bare Ta(110), surface Ta atom (bonded to 10 Ta, and to F of the adsorbate; 0.1 Å above the adsorbate-free surface's top heavy atom; one of 5 alike) beside reacted SF6 (split into FS (on Ta) and 5 × F (on Ta)), coverage 0.81 per nm² | r²SCAN+rVV10 (remark: other products may be lower) | smallest bonded Ta–Ta distance: 2.77 Å | largest bonded Ta–Ta distance: 3.36 Å | tantalum–fluorine bond distance to the adsorbate: 2.26 Å